Formula; Case; Method; Remark; Result
interstitial hydrogen close to the interface of Al2O3 with the (0001) face of 4H-SiC; 5.1 Å into the 4H-SiC from interface 2, the C face, (000-1), of 4H-SiC against Al2O3, bonded to 1 C + 1 Si at charge +1, bonded to 3 Si at charge -1, Fermi level at the VBM of 4H-SiC, against H2 molecules; DFT (r2SCAN); "one site in one model; not checked against measurements"; "formation energy of the +1 charge state 1.02 eV; formation energy of the 0 charge state 2.78 eV; formation energy of the -1 charge state 3.72 eV"
interstitial hydrogen near the interface between Si3N4 and Si(111); 0.8 Å into the amorphous Si3N4 from interface 2, bonded to 1 N at charge +1, bonded to 1 Si at charge -1, Fermi level at the VBM of Si, against H2 molecules; HISS; "one site in one model; not checked against measurements"; "formation energy of the +1 charge state -0.28 eV; formation energy of the -1 charge state 1.53 eV"
CH3CHI on PF3-precovered Mo(110) (3.6 PF3/nm²); 1.12 nm² cell; rev-vdW-DF2; this method missed its lab check on clean surfaces; formation energy E_f with respect to gaseous CH4, HI and H2 1.90 eV
N_C defect near the polar-face SiO2/4H-SiC interface; 3.9 Å into the 4H-SiC from interface 1, the Si face, (0001), of 4H-SiC against SiO2, at a site bonded to 4 Si, Fermi level at the VBM of 4H-SiC, against N2 molecules and graphite; DFT (r2SCAN); "one site in one model; not checked against measurements"; "formation energy of the +1 charge state -2.16 eV; formation energy of the -1 charge state 3.30 eV"
F_O in a-InGaZnO4; at an O site originally bonded to In at 2.05 Å, In at 2.06 Å, In at 2.12 Å, Fermi level at the conduction band minimum, against ½F2 and ½O2; hybrid DFT (HSE06); "a learned potential made the glass; not checked against measurements; one site in one model"; energy required to form the defect in charge state +1 -0.91 eV
SiH2CH3 adsorbed on Ru/Si-terminated CsCl-type RuSi(110) precovered with 2.1 tmm per nm²; 0.97 nm² cell, tmm: trimethylenemethane; optB88-vdW//rev-vdW-DF2; the same calculation in rev-vdW-DF2 missed its lab check on clean surfaces; "formation energy E_f with respect to gaseous CH4, SiH4 and H2 -1.01 eV; coverage-induced change in adsorption energy from the clean surface (positive if weaker) 0.03 eV"
Ir(cyclo[CH2CH2CHCHCH2CHCHCH])(EtCp) at Ir(100); -; r2SCAN+rVV10//rev-vdW-DF2; "the same calculation in rev-vdW-DF2 missed its lab check; an adsorbate's ring lies on the surface, and has nearly left its metal"; formation energy E_f with respect to solid iridium and gaseous CH4 and H2 12.31 eV
surface-bound CH2CCHC on aluminum-terminated Ni2Al3(10-11); -; rev-vdW-DF2; this method missed its lab check; formation energy relative to CH4(g) and H2(g) 4.21 eV
V_Si close to the interface between pseudomorphic Ge and Si(001); 3.4 Å into the Si from interface 1, at a site bonded to 4 Si, Fermi level at the VBM of Ge, against Si; HISS; "one site in one model; a nearby site is lower; a lower state of another sort isn't counted; the defect moves or rebonds away from this site; not checked against measurements"; formation energy of the -1 charge state 4.66 eV
interstitial O near the interface of HfO2 on Si(001); 0.9 Å into the Si from interface 2, the lower (001) face of Si against HfO2, bonded to 2 Si at charge 0, bonded to 2 Si at charge -2, Fermi level at the VBM of Si, against O2 molecules; DFT (r2SCAN); "one site in one model; its rebonding leaves an atom further out short of a bond; not checked against measurements"; formation energy of the -1 charge state -0.50 eV
O_i point defect near the interface of a-HfO2 on a-In3GaZn2O8; 4.3 Å into the amorphous In3GaZn2O8 from interface 2, bonded to 2 In + 2 Zn at charge +2, bonded to 3 In + 1 Zn at charge -2, Fermi level at the VBM of amorphous In3GaZn2O8, against O2 molecules; hybrid DFT (HSE06); "one site in one model; not checked against measurements"; formation energy of the 0 charge state 1.16 eV
SiH3SiHSiH3 on the Si-terminated (112) surface of tetragonal MoSi2 bearing 4.0 N(CH3)2 species per nm²; 1.24 nm² cell; r2SCAN+rVV10//rev-vdW-DF2; the same calculation in rev-vdW-DF2 missed its lab check on clean surfaces; "formation energy relative to SiH4(g) and H2(g) -0.05 eV; coverage-induced change in adsorption energy from the clean surface (positive if weaker) 1.04 eV"
CH3C(O)O on Pt(111); -; rev-vdW-DF2; this method missed its lab check; formation energy E_f with respect to gaseous CH4, H2O and H2 1.98 eV
interstitial hydrogen near the interface between HfO2 and Ge(001); 3.8 Å into the amorphous HfO2 from interface 1, the upper (001) face of Ge against HfO2, bonded to 1 O at charge +1, bonded to 3 Hf at charge -1, Fermi level at the VBM of Ge, against H2 molecules; HISS; "one site in one model; includes a wider rearrangement of the stack; its rebonding leaves an atom further out short of a bond; not checked against measurements"; "formation energy of the 0 charge state 1.18 eV; formation energy of the -1 charge state 1.47 eV"
CH3CH2CH2CH2 on Rh(100); -; optB88-vdW//rev-vdW-DF2; the same calculation in rev-vdW-DF2 missed its lab check; formation energy relative to CH4(g) and H2(g) 1.84 eV
Zn-on-Hf substitutional defect near the amorphous HfO2/amorphous InGaZnO4 heterointerface; 0.5 Å into the amorphous HfO2 from interface 2, at a site bonded to 8 O, Fermi level at the VBM of amorphous InGaZnO4, against hcp Zn and hcp Hf; DFT (r2SCAN); "one site in one model; not checked against measurements"; "formation energy of the -1 charge state 10.41 eV; formation energy of the -2 charge state 11.41 eV"
SiH2I adsorbed on a Co/Si-terminated CoSi(100) slab already carrying 1.3 iPr-amd per nm²; 1.56 nm² cell, iPr-amd: N,N'-diisopropylacetamidinate; r2SCAN+rVV10//rev-vdW-DF2; "the same calculation in rev-vdW-DF2 missed its lab check on clean surfaces; the slab's lower magnetic state isn't used"; formation energy E_f with respect to gaseous SiH4, HI and H2 -3.15 eV
Ga replacing As near the interface between an Al2O3 overlayer and cation-terminated In0.5Ga0.5As(001); 4.7 Å into the In0.5Ga0.5As from interface 2, the lower cation-terminated (001) face of In0.5Ga0.5As against Al2O3, at a site bonded to 2 Ga + 2 In, Fermi level at the VBM of In0.5Ga0.5As, against α-Ga and grey As; HISS; "one site in one model; a hybrid's energy for a metal is a doubtful reference; not checked against measurements"; "formation energy of the +1 charge state 2.34 eV; formation energy of the -1 charge state 2.92 eV; formation energy of the -2 charge state 3.80 eV"
S replacing O near the interface of amorphous HfO2 on a single MoS2 layer; 1.4 Å into the amorphous HfO2 from interface 2, at a site bonded to 3 Hf, Fermi level at the VBM of monolayer MoS2, against orthorhombic S8 and O2 molecules; r2SCAN+rVV10; "one site in one model; includes a wider rearrangement of the stack; not checked against measurements"; "formation energy of the +2 charge state -0.09 eV; formation energy of the +1 charge state 1.92 eV; formation energy of the 0 charge state 2.40 eV"
interstitial F in amorphous In-Zn oxide (In:Zn = 2:1); at a site where it rests at charge -1 as a fluoride ion, with F bonded to Zn at 1.95 Å, In at 2.30 Å, Zn at 2.47 Å, Fermi level at the conduction band minimum, against ½F2; HSE06 (relaxed in HSE06); "a learned potential made the glass; not checked against measurements; one site in one model; includes a lasting rearrangement of the glass"; energy required to form the defect in charge state -1 -3.08 eV
TiF2 adsorbed on Al-terminated Al3Ti(110) precovered with 10.7 C per nm²; 1.4 nm² cell; optB88-vdW//rev-vdW-DF2; "the same calculation in rev-vdW-DF2 missed its lab check on clean surfaces; the surface itself rearranges; the layer rearranges into a lower form than its reference; an adsorbed state may be short-lived; the layer has a lower arrangement that the search missed; may include a further rebuilding of the surface"; "formation energy E_f with respect to solid titanium and gaseous HF and H2 -6.26 eV; coverage-induced change in adsorption energy from the clean surface (positive if weaker) -2.30 eV"
Cu(cyclo[CH2CH2CHCHCH2CHCHCH]) adsorbed on Al/Cu-terminated θ-CuAl2(101); -; optB88-vdW//rev-vdW-DF2; the same calculation in rev-vdW-DF2 missed its lab check; formation energy E_f with respect to solid copper and gaseous CH4 and H2 7.68 eV
interstitial Na near the interface of amorphous Al2O3 on amorphous InGaZn4O7; 1.4 Å into the amorphous Al2O3 from interface 1, bonded to 6 O at charge +1, Fermi level at the VBM of amorphous InGaZn4O7, against bcc Na; DFT (r2SCAN); "one site in one model; not checked against measurements"; formation energy of the +1 charge state -2.59 eV
Cl on O's site in amorphous In-Ga-Zn oxide (In:Ga:Zn = 1:1:2); at an O site originally bonded to Zn at 1.98 Å, In at 2.11 Å, Zn at 2.13 Å, In at 2.21 Å, Fermi level at the conduction band minimum, against ½Cl2 and ½O2; HSE06 (relaxed in HSE06); "a learned potential made the glass; not checked against measurements; one site in one model; includes a lasting rearrangement of the glass"; energy required to form the defect in charge state +1 1.89 eV
SiH2I adsorbed on Ni/Si-terminated NiSi(111) precovered with 5.2 I per nm²; 1.16 nm² cell; optB88-vdW//rev-vdW-DF2; "the same calculation in rev-vdW-DF2 missed its lab check on clean surfaces; an adsorbed state may be short-lived"; "formation energy E_f with respect to gaseous SiH4, HI and H2 -0.78 eV; coverage-induced change in adsorption energy from the clean surface (positive if weaker) 1.11 eV"
near-interface O interstitial at Al2O3 on Al0.25Ga0.75N(0001); 0.5 Å into the Al0.25Ga0.75N from interface 1, the Ga face, (0001), of Al0.25Ga0.75N against Al2O3, bonded to 1 Al + 3 Ga at charge +2, bonded to 1 Al + 2 Ga at charge -2, Fermi level at the VBM of Al0.25Ga0.75N, against O2 molecules; hybrid DFT (HSE06); "one site in one model; includes a wider rearrangement of the stack; the defect moves or rebonds away from this site; not checked against measurements"; "formation energy of the +2 charge state -1.50 eV; formation energy of the +1 charge state -0.61 eV"
F_i in a-Ga-Zn-O (Ga:Zn = 2:1); at a site where it rests at charge -1 as a fluoride ion, with F bonded to Ga at 1.84 Å, Fermi level at the conduction band minimum, against ½F2; HSE06 (relaxed in HSE06); "a learned potential made the glass; not checked against measurements; one site in one model"; energy required to form the defect in charge state -1 -3.25 eV
atomic H on mixed-terminated (Al/Ni) NiAl(110) pre-dosed with 14.9 H per nm²; 0.94 nm² cell; optB88-vdW//rev-vdW-DF2; "the same calculation in rev-vdW-DF2 missed its lab check on clean surfaces; the layer rearranges into a higher form than its reference, and a lower one may exist"; "reaction energy of formation from gaseous H2 -0.08 eV; coverage-induced change in adsorption energy from the clean surface (positive if weaker) 0.17 eV"
H_i near the interfaces of HfO2 with a SiO2 interlayer on Si(001); 4.8 Å into the amorphous HfO2 from interface 2, the first interface of SiO2 with HfO2, bonded to 1 O at charge +1, bonded to 3 Hf at charge -1, Fermi level at the VBM of Si, against H2 molecules; hybrid DFT (HSE06); "one site in one model; the H stays a proton, with its electrons on the stack's own atoms; not checked against measurements"; formation energy of the 0 charge state 1.78 eV
interstitial O near the interface of SiO2 on Si(001); 0.4 Å into the Si from interface 1, bonded to 2 Si at charge +2, bonded to 2 Si at charge -2, Fermi level at the VBM of Si, against O2 molecules; HISS; "one site in one model; includes a wider rearrangement of the stack; its rebonding leaves an atom further out short of a bond; not checked against measurements"; "formation energy of the -1 charge state -0.30 eV; formation energy of the -2 charge state 1.34 eV"
O vacancy holding one H in amorphous In-Sn oxide (In:Sn = 5:1); mean over sites, Fermi level at the conduction band minimum, against ½O2 and ½H2; DFT (r2SCAN); "a learned potential made the glass; not checked against measurements; some of its traps are shallow in r2SCAN, and may ionise in a larger cell; at some sites another trap is over 1 eV lower"; energy required to form the defect in charge state -1 5.48 eV
O vacancy near the amorphous ZrO2/amorphous Al2O3 interface; 2.0 Å into the amorphous ZrO2 from interface 1, at a site bonded to 3 Zr, Fermi level at the VBM of amorphous ZrO2, against O2 molecules; DFT (r2SCAN); "one site in one model; the defect moves or rebonds away from this site; not converged with the cell's size; a lower structure may be missing; not checked against measurements"; formation energy of the +2 charge state -0.58 eV